Computed values

compound & system & method & maximum O–Sn–O valence angle [degrees] \\
\hline
gaseous SnF(OH)3⁺ & doublet, cation of: fluorotrihydroxotin & ωB97X-D3(BJ) & 117 \\